We ran WC on HfZr2NbO8 (Pmm2) (+3.6% biaxial strain in the (001) plane) (remark: doubtful: the average over energy may be far from the value at the Fermi level itself, and can even change the other way) and found that its electronic density of states near the Fermi level (within about 0.4 eV) is 0.249 states/eV per atom. When MnCoNi2 (Pmm2) (-4.5% biaxial strain in the (001) plane, other dimensions held) is calculated with PBEsol, the electronic density of states near the Fermi level (within about 0.4 eV) is 1.228 states/eV per atom, the degree of spin polarisation around E_F is 31.66 %, the maximum local spin moment is 2.558 μB, the total energy per atom referenced to zero strain is 71.68 meV/atom and the avg. in-plane stress (+ = tension) is -27.76 GPa. We ran PBE on Co9Pd5 (P3m1) and found that its electronic density of states near the Fermi level (within about 0.4 eV) is 1.031 states/eV per atom, its degree of spin polarisation around E_F is -64.71 % and its maximum local spin moment is 1.967 μB. We ran PBEsol+U on spinel LiTi2O4 (Fd-3m) and found that its electronic density of states near the Fermi level (within about 0.4 eV) is 0.317 states/eV per atom.